First-principles data

face-centered cubic Ru, (1 1 1) slab, 17.6 Å thick
functional: DFT-PBE
work function φ: 4.96 eV
experiment: Ru (hexagonal close packed, P63/mmc): work function 4.71 eV

ordered Bi2S0.5Se2.5 (space group Pm), two-dimensional structure, thickness of 2 layers
functional: PET-OMat-S+D3(BJ) (machine-learned potential)
cleavage energy E_cl: 0.36 J m-2

CrF2 (space group P2_1/c), (0 1 0) slab, 4.6 Å thick
functional: PBE+U
E_vac − E_VBM: 6.58 eV

ordered GaP0.25Sb0.75 (space group Amm2)
functional: vdW-DF-cx
atomic volume: 27.3 Å³ per atom